{"compound": "B2 SbU", "experiment": "SbU (NaCl type, Fm-3m): ordered moment = 2.82 μB (for U, extrapolated to 0 K, neutron diffraction)", "method": "HSE06", "density of states within about 0.2 eV of the Fermi energy [states/eV per atom]": 0.602, "spin polarization ratio near the Fermi energy [%]": 70.57, "max. atomic spin moment m_s [Bohr magnetons]": 2.690}
{"compound": "Co2MnPdV4", "space_group": "I4/mmm, #139", "system": "in the MnFe4Co2Pd lattice", "method": "PBEsol", "mean nearest-neighbour distance [Å]": 2.482, "average V-site bond length (8 nearest neighbors) [Å]": 2.482}
{"compound": "SrSnO3", "space_group": "Imma", "method": "PBEsol", "remark": "doubtful", "m_h* (harmonic average over directions) [m₀]": 1.651}
{"compound": "TiVS2", "space_group": "P312", "method": "MACE-MPA-0 (machine-learned potential)", "V/N [Å3/atom]": 14}
{"compound": "Fe3LaTa2", "space_group": "P4/mmm, #123", "system": "FM", "method": "PBEsol", "density of states within about 0.4 eV of the Fermi energy [states/eV per atom]": 0.897, "max. atomic spin moment m_s [Bohr magnetons]": 0.012}
{"compound": "Al3B4N7", "space_group": "R3m, #160", "system": "-1% axial strain in the [11-20] direction", "method": "r2SCAN", "theoretical smallest valence-to-conduction band gap at the same k-point [eV]": 4.587}
{"compound": "GaSe4V", "space_group": "P1, #1", "method": "PET-OMat-S (machine-learned potential)", "VRH shear modulus G [GPa]": 21.37, "Hill Young's modulus E_H [GPa]": 55.61, "highest Γ-point phonon frequency of the simulation cell [cm-1]": 289.2, "configurational energy (Pnc2 ordering taken as zero) [meV/atom]": -0.895, "ν (Hill average)": 0.301, "aggregate compressional wave velocity V_P [km s⁻¹]": 3.661}
{"compound": "C6CoCs2KN6", "space_group": "Fm-3m, #225", "method": "PBEsol", "V/N [Å3/atom]": 23}
{"compound": "Bi3NiPt", "space_group": "P21/m, #11", "system": "+0.75% axial strain in the [001] direction", "method": "PET-OMAD-S (machine-learned potential)", "total energy per atom referenced to zero strain [meV/atom]": 0.213, "longitudinal stress in uniaxial tension (+) or compression (−) [GPa]": 0.412}
{"compound": "AlCuTi2", "space_group": "Pmmm, #47", "system": "under 16 GPa pressure", "method": "PBEsol", "density of states within about 0.2 eV of the Fermi energy [states/eV per atom]": 0.794}
{"compound": "AsMg2O6Y", "space_group": "R3, #146", "system": "R3-ordered, unlike-pair fraction 54%", "method": "DD-RSH-CAM", "theoretical band gap [eV]": 7.3}
{"compound": "YAuCu4", "space_group": "F-43m", "method": "MACE-MPA-0 (machine-learned potential)", "K_0 [GPa]": 109}
{"compound": "SrAl2TiO6", "space_group": "R32", "system": "on the lattice of SrAl2ZrO6", "method": "r2SCAN", "mean nearest-neighbour distance [Å]": 1.921, "average Ti-site bond length (3 nearest neighbors) [Å]": 1.925}
{"compound": "C6H7NTe3", "space_group": "P21/m, #11", "method": "HISS", "theoretical band gap [eV]": 1.0}
{"compound": "AuRuTi4", "space_group": "P4/mmm, #123", "method": "AM05", "remark": "doubtful: it includes the strain energy of another functional's geometry", "formation energy per atom [eV per atom]": -0.4}
{"compound": "Pb6SSe4Te", "space_group": "P3m1, #156", "method": "r2SCAN", "formation energy per atom [eV per atom]": -0.6}